According to LAK on r2SCAN geometries, an O atom (bonded to 3 In and 1 Zn; 3.78 Å from the defect) at interstitial H (charge +1; as a hydroxyl; nearest metals Zn at 2.5 Å, Zn at 2.5 Å, In at 2.7 Å, In at 3.0 Å and In at 3.0 Å) in indium zinc oxide (amorphous, 1 In per 1 Zn) (remark: such values missed their lab check; a learned potential made the glass) has a quadrupole coupling C_Q of ¹⁷O of 3.52 MHz.
At the HSE06 on r2SCAN geometries level, MgZnO2 (Pmc21) with Nb on 12.5% of the Zn sites (2.6×10²¹ cm⁻³) (ordered alloy, periodic array of neutral dopants, at the undoped r2SCAN lattice, site symmetry m, no spin-orbit coupling) (remark: not checked against measurements; the host is distorted throughout the cell; another form is close in energy, and other methods may prefer it; the conduction band edge is ill-defined) shows a shift on doping of the lowest level into which the conduction band edge splits (minority spin) of -1.311 eV, a spectral weight of the lowest level into which the conduction band edge splits (minority spin) of 49 %, a shift on doping of the second-lowest level into which the conduction band edge splits (minority spin) of 1.303 eV and a spectral weight of the second-lowest level into which the conduction band edge splits (minority spin) of 37 %.
According to r2SCAN ΔSCF on r2SCAN+rVV10 geometries, a surface Ga atom (bonded to H and 3 N; 0.1 Å above the adsorbate-free surface's top heavy atom; one of 2 alike) beside reacted Si2H6 (split into H4Si2 (on N) and 2 × H (on Ga)) on clean GaN(10-10) slab (coverage 1.01 per nm²) (remark: its lab check passed, but had no case like this; its calibration, in a metal, may not carry over; other products may be lower) has a core-level Ga 2p3/2 binding energy (from the vacuum level of the adsorbate-free surface, calibrated to one measured line) of 1121.92 eV.
At the r2SCAN-D4//rev-vdW-DF2 level, solid In(iPr-guan)2Cl (molecular crystal, space group P21/c, 4 formula units per primitive cell, hypothetical packing copied from the Al analogue) (remark: the same calculation in rev-vdW-DF2 missed its lab check on differences between like compounds) shows a static sublimation energy (no vibrations) of 124.0 kJ/mol, a sublimation enthalpy at 298 K (estimated as the static energy minus 2RT) of 119.0 kJ/mol and a D4 dispersion part of the static sublimation energy of 81.8 kJ/mol.
At the HISS level, a near-interface O vacancy complexed with 2 H atoms for SiO$_{2}$ on the polar faces of Al$_{0.25}$Ga$_{0.75}$N (1.0 Å into the amorphous SiO2 from interface 1, the metal face, (0001), of Al0.25Ga0.75N against SiO2) (remark: one site in one model; includes a wider rearrangement of the stack; not checked against measurements) shows a passivation reaction energy (negative if exothermic) exchanging atoms with H2 molecules (Fermi level at mid-gap of Al0.25Ga0.75N) of -1.31 eV.
At the PBEsol on HSE06 geometries level, substitutional hafnium on the yttrium site in cubic yttria (space group Ia-3) (charge 0, spin 1/2, on the Y site with 6 O at a mean 2.28 Å, about C1 symmetry, nucleus: Y with 6 O at 2.24 to 2.38 Å, 3.82 Å from the atom with the most spin) (remark: hardly checked against measurements for such a metal; the orbital term is left out, and may be large; the isotropic part lacks core polarization) shows an isotropic ⁸⁹Y hyperfine coupling a of -31.5 MHz and an axial ⁸⁹Y hyperfine coupling b (A∥ = a + 2b) of -2.87 MHz.
According to ωB97M-V//r2SCAN+rVV10, the reaction O-H* + O-Ti(OiPr)3* → (O)2Ti(OiPr)2* + iPrOH (later ligand exchange; following O-H* + Ti(OiPr)4 → O-Ti(OiPr)3* + iPrOH; the grafted Ti is bonded to one O and one OH of the surface) on OH-terminated anatase TiO$_{2}$(001) with 4.7 terminal OH groups per nm² (1.28 nm² cell) (remark: r2SCAN+rVV10 missed its lab check on barriers; the path ends above the lowest product, and the step's own rise may be far lower) has an overall barrier (largest rise from any state to a later one, desorption included) of 1.49 eV.
According to HSE06-D3(BJ)//r2SCAN+rVV10, the reaction Hf* + 4 Cl* + 2 CNCH3(g) → Hf vacancy + HfCl4(CNCH3)2(g) at a top Hf atom (originally bonded to 4 O and 3 Cl) on chlorinated monoclinic HfO$_{2}$(-111) surface at a Cl coverage of 9.2 nm⁻² (1.31 nm² cell) (remark: not checked against measurements; includes the strain of a crowded layer; may include a rearrangement of the surface) has an overall reaction energy per atom removed of 0.29 eV.
At the r2SCAN level, cleavage through a sheet of Cu on Ir sites in the (111) plane of iridium (space group Fm-3m) (3.91 Cu per nm² or 1 per 4 primitive cells of the plane, neutral cell, cut between atomic planes 2.22 Å apart, with Cu on the relaxed surface after cleaving) shows a Bader charge of Cu of 0.36 e, a shortest Cu-Ir distance of 2.72 Å and a height of Cu above the outermost host atom of 0.11 Å.
According to r2SCAN, a Zn atom (bonded to 4 O; 3.91 Å from the defect) at an O vacancy holding one H (charge +1; as H on metal; the missing O was bonded to 4 Zn; nearest metals Zn at 1.7 Å, Zn at 2.0 Å, Zn at 2.2 Å, Zn at 2.7 Å and Zn at 3.2 Å) in gallium zinc oxide (amorphous, 1 Ga per 2 Zn) (remark: not checked against measurements; a learned potential made the glass; without the cell's charged background, about 0.2 eV higher per unit of positive charge; with the core hole its sign may differ) has an initial-state Zn 1s binding-energy shift (relative to its element's mean in the defect-free film) of 0.06 eV and an initial-state Zn 1s binding-energy shift (relative to the same atom without the defect) of -0.03 eV.
According to rev-vdW-DF2, Ni(C$_{2}$H$_{4}$)Cl* → NiCl* + C$_{2}$H$_{4}$* on Ni(111) (remark: this method missed its lab check) has an activation barrier from the adsorbed reactant of 0.47 eV.
According to optB86b-vdW on r2SCAN geometries, palladium at an interstitial site in Ti$_{2}$CN (space group I4$_{1}$/amd) (an ordered alloy) (remark: not checked against measurements; it pushes an atom of N off its site) has a solution energy (against bulk Pd) of 7.78 eV.
At the PBE0-D3(BJ)/SMD//B3LYP-D4 level, Ge cluster model Ge(GeH$_{3}$)$_{2}$(OH)-GeH$_{3}$ undergoing Ge-Ge oxidation by peroxyacetic acid in water (3 further explicit waters, etchant at 1 mol/L, one-step oxidation) (remark: this method missed its lab check; the change with temperature is unreliable; ωB97M-V's barriers for Ge and SiGe are far above those from measured etch rates) shows a log10 of the Eyring rate per bond in s⁻¹ (80 °C, 1 mol/L of etchant) of -4.6.
At the transition-state theory on r2SCAN+rVV10 level, the reaction Ge-O + HCl → Ge-Cl + H-O of one molecule with one Ge-O bond in a-GeO$_{2}$ (at one 1.74 Å bond picked for a low product, with the attacked Ge bonded to 4 O, and the leaving O to 2 Ge at an angle of 136° to the bond) (remark: not checked against measurements; a learned potential made the glass; the attacked bond doesn't fully break; no tunnelling or back reaction) shows a log10 of the prefactor in s⁻¹ (including the zero-point term, 25 °C) of 12.9, a log10 of the rate constant in s⁻¹ (once the molecule is beside the bond, 400 °C) of 7.2, a log10 of the rate per bond in s⁻¹ (in equilibrium with the gas at 1 bar, 400 °C) of 4.1, a log10 of the prefactor in s⁻¹ (including the zero-point term, 400 °C) of 12.3, a log10 of the rate constant in s⁻¹ (once the molecule is beside the bond, 900 °C) of 9.1 and a log10 of the rate per bond in s⁻¹ (in equilibrium with the gas at 1 bar, 900 °C) of 4.9.
According to r2SCAN on HSE06 geometries, Re on Al's site in alpha-Al2O3 (space group R-3c) (charge +2, spin 1, about C1 symmetry, nucleus: Al with 6 O at 1.81 to 2.05 Å, 2.9 Å from the atom with the most spin) has a quadrupole coupling eQVzz/h of ²⁷Al of -3.50 MHz and a net spin on the atom (in its Voronoi cell) of 0.004 electrons.
At the transition-state theory on RPBE with PBEsol's prefactor level, an isolated manganese adatom on the (111) surface of rhodium subjected to 1.5% tensile biaxial strain (remark: not checked against measurements; only a scale, as the barrier is under 3 kT) shows a rate per path of hopping in the easiest direction (250 °C) of 1.5e+11 s⁻¹ and a rate per path of hopping in the easiest direction (400 °C) of 2.8e+11 s⁻¹.
At the LAK on r2SCAN geometries level, substitutionally F-doped MgZnO$_{2}$ (Pmc21, 6.25% of O sites, 2.6×10²¹ cm⁻³) (ordered alloy, periodic array of neutral dopants, site beside 2 Mg and 2 Zn, at the undoped r2SCAN lattice, site symmetry m, no spin-orbit coupling) (remark: the same calculation in HSE06 missed its lab check; another form is close in energy, and other methods may prefer it) shows an optical effective mass along a (undoped host with as many electrons in rigid bands) of 0.587 m_e, an optical effective mass along b (undoped host with as many electrons in rigid bands) of 0.606 m_e and an optical effective mass along c (undoped host with as many electrons in rigid bands) of 0.596 m_e.
At the HSE06 ΔSCF on r2SCAN+rVV10 geometries level, a C atom (in C10H31N5Ta; bonded to 3 H and N; one of 10 alike) of reacted Ta(NMe2)5 (turned into C10H31N5Ta (with H from the slab, on O)) on (101) surface of α-cristobalite SiO$_{2}$ with a single-silanol density of 4.9 nm⁻² (coverage 0.61 per nm²) (remark: not checked against measurements; other products may be lower) shows a core-level C 1s binding-energy shift (relative to C bonded to 3 H and N in gaseous Ta(NMe2)5) of 0.22 eV.
According to LAK on r2SCAN geometries, a Ga atom (bonded to 4 O at 1.82 to 1.85 Å) in amorphous Ga$_{2}$O$_{3}$ (defect-free, quenched sample 8) (remark: such values missed their lab check; a learned potential made the glass) has a quadrupole coupling C_Q of ⁷¹Ga of -12.1 MHz.
At the r2SCAN level, monoclinic-phase HfO$_{2}$ (P21/c) with 3.12% of anion sites occupied by N and 3.12% by H (stress-free, Hf32O60N2H2 cell) (remark: not checked against measurements) shows a computed band gap (counting any defect levels) of 4.33 eV.
At the B3LYP-D4/C-PCM level, the first TS of aqueous Sn-O scission in SnF$_{3}$-OSn(OH)$_{3}$ (SnO$_{2}$ cluster model) by H$_{2}$O$_{2}$, its O-O bond preserved (3 further explicit waters, etchant at 1 mol/L, a path on which the metal first binds the new group; at this point: Sn-O forms) shows a Sn-O distance (bond to the leaving group) of 1.961 Å, a magnitude of the imaginary frequency of 58 cm-1, a Sn-O distance (forming bond) of 2.983 Å and an angle between the forming bond and the bond to the leaving group of 78 degrees.
At the transition-state theory with Eckart tunneling on PBE0-D3(BJ)//ωB97X-D3(BJ) level, the gas-phase silylation Ir(hfac)(CO)2 + SiH4 → Ir(SiH3)(CO)2 + Hhfac (Hhfac: hexafluoroacetylacetone (enol), hfac: hexafluoroacetylacetonate) (remark: not checked against measurements) shows a log10 of the rate constant in cm³ molecule⁻¹ s⁻¹ (100 °C, high-pressure limit) of -23.6, a log10 of the rate constant in cm³ molecule⁻¹ s⁻¹ (200 °C, high-pressure limit) of -20.3, a log10 of the rate constant in cm³ molecule⁻¹ s⁻¹ (300 °C, high-pressure limit) of -18.8 and a log10 of the rate constant in cm³ molecule⁻¹ s⁻¹ (400 °C, high-pressure limit) of -17.9.
At the ωB97M-V/SMD//B3LYP-D4 with 12 explicit outer waters plus a DLPNO-CCSD(T) correction found without them level, the reaction [GeF(H$_{2}$O)$_{2}$]⁺ + F⁻ ⇌ [GeF$_{2}$(H$_{2}$O)] + H$_{2}$O in aqueous solution (remark: the same calculation in ωB97M-V/SMD missed its lab check; the method's mean absolute error on like measurements is 2.3 log units) shows a log10 of the binding constant at 25 °C of 7.0.
At the HSE06//r2SCAN+rVV10 level, the reaction H(surface) + 1/2 Cl2(g) → Cl(surface) + 1/2 H2(g) on 4H-SiC(000-1), with one H on each top C atom, after replacing 6.1 H per nm² by Cl (0.98 nm² cell) (remark: r2SCAN+rVV10 missed its lab check on metals; on the hexagonally stacked one of this polytype's two terraces) shows a mean reaction energy (from zero up to this coverage) of 0.23 eV.
At the PBEsol level, Janus monolayer SiGeS$_{2}$ of SnS type with Si–S in the top sublayer and Ge–S in the bottom sublayer (relaxed from a polar start) (remark: not checked against measurements; the polarization's branch is taken from another method; another form is lower than the polar one) shows an in-plane 2D polarization of 565 pC/m and an effective charge of a metal atom over its polar displacement of 4.4 e.
According to B3LYP-D4/C-PCM, the aqueous cleavage of the Si-O bond of SiF-O at a corner of the cube Si8O12, whose other corners bear H (a cluster model of SiO2) by water (3 further explicit waters, in pure water, associative path) (remark: this method missed its lab check) has a Gibbs energy rise at 25 °C (between the two points that set ωB97M-V's barrier) of 66.8 kJ/mol.
At the LC-ωPBE-D3(BJ)/SMD//B3LYP-D4 level, the cleavage of the Ge-H bond of GeH$_{2}$(SiH$_{3}$)-H (a cluster model of SiGe) by F⁻ with NH$_{4}$⁺ in aqueous solution (3 further explicit waters, etchant at 1 mol/L, its parts already together, direct path with no adduct) (remark: this method missed its lab check; the change with temperature is unreliable; ωB97M-V's barriers for Ge and SiGe are far above those from measured etch rates) shows a log10 of the Eyring rate per bond in s⁻¹ (80 °C, 1 mol/L of preassociated etchant) of -10.7.
According to RPBE//rev-vdW-DF2, the TiSi$_{2}$(131) surface step SiH$_{2}$I$_{2}$(ad) → SiHI$_{2}$(ad) + H(ad) (Strukturbericht C54, Si/Ti-terminated, cell edges a < b < c) (remark: an adsorbate has partly split; it probably has a faster way to split) has an activation barrier from the adsorbed reactant of 0.37 eV.
At the HSE06 level, silver at an interstitial site in trigonal tellurium shows a distance from the Ag atom to its nearest neighbour, Te (charge +1) of 2.81 Å.
At the r2SCAN level, Cl at a Si site of the coincidence interface joining the (110) face of tetragonal MoSi$_{2}$ to the (110) face of bcc Ta (one solute atom per 1.06 nm², matched at 3:7 surface cells, rotated by 24.7°, Ta strained by 1.4% and -3.1%) (remark: not checked against measurements; an idealized interface, with no sites tried inside the Ta; the conductor would break within itself first) shows a free-surface segregation energy from a substitutional site in bulk MoSi2 (negative if bound) (solute on the MoSi2 fracture surface) of -5.05 eV.
According to transition-state theory on r2SCAN+rVV10, the ligand transfer Cl* + Zn(C2H5)2 → C2H5* + ZnCl(C2H5), which hands C2H5 to a top Zn atom (originally bonded to 4 Cl) on δ-ZnCl2(100) (1.82 nm² cell) (remark: this method missed its lab check on barriers; a lower path may exist; the products lie above the transition state; the saddle may be that of another motion) has a log10 of the rate constant of crossing the barrier in s⁻¹ (from the adsorbed state, 150 °C) of 4.0, a log10 of the rate constant of crossing the barrier in s⁻¹ (from the adsorbed state, 250 °C) of 5.5 and a log10 of the rate constant of crossing the barrier in s⁻¹ (from the adsorbed state, 350 °C) of 6.6.
According to r2SCAN, an O atom (bonded to 1 Ga and 2 Zn; 3.92 Å from the defect) at an O vacancy (charge +2; the missing O was bonded to 3 Ga; nearest metals Ga at 2.0 Å, Ga at 2.2 Å, Ga at 2.2 Å, Ga at 3.1 Å and Ga at 3.6 Å) in amorphous Ga-Zn oxide (Ga:Zn = 5:1) (remark: such values missed their lab check; a learned potential made the glass) has a quadrupole coupling C_Q of ¹⁷O of 5.22 MHz and a field-gradient asymmetry η of 0.49.